According to PBE0-D3(BJ), gaseous RuO4 has a Ru-O internuclear separation (center-ligand) of 1.666 Å, an IAO charge on the central Ru of 2.01 e and a Bader charge of the central Ru atom of 2.47 e.
According to ωB97X-D3(BJ), the gas-phase reaction Ru(cyclo[CHCHCHCHN])(EtCp) + Si(OH)(NH2)3 → Ru(OSi(NH2)3)(EtCp) + cyclo[CHCHCHCHNH] (second reactant: a molecular model of a silanol on nitride; surface modeled: silicon nitride) (remark: the new group bends back onto the metal, which a surface may not allow) has a new Ru–O bond length in the first product of 2.02 Å, a Mayer's bond order for the new ruthenium-oxygen bond in the first-listed product of 0.55 and a Ru Hirshfeld charge (first product) of 0.34 e.
At the ωB97X-D3(BJ) level, gaseous RuO2F2⁺ (doublet, cation of: difluorodioxoruthenium) shows a center-to-ligand Ru-O separation of 1.615 Å, a center-to-ligand Ru-F separation of 1.779 Å, a F-Ru-F bond angle of 99 deg, an angle subtended at Ru by F and O of 110 deg and an O-Ru-O bond angle of 116 deg.
At the ωB97X-D3(BJ) level, gaseous RuOCl4 (name: tetrachlorooxoruthenium) shows a ruthenium–oxygen distance of 1.591 Å, a center-to-ligand Ru-Cl separation of 2.234 Å, a Cl-Ru-Cl bond angle (min.) of 84 deg, a maximum Cl–Ru–Cl valence angle of 142 deg and an angle subtended at Ru by Cl and O of 109 deg.